r2SCAN predicts that K2NiSnSe4 [I4/mcm] has a magnetization M of 0.0 Bohr magnetons per atom.